First-principles data

* B-niobium(V) oxide, hafnium-on-niobium substitution: DD-RSH-CAM (remark: a charge may not be stable; this method missed its lab check on levels) classical energy barrier to non-radiative electron capture by the defect in charge state 0 0.31 eV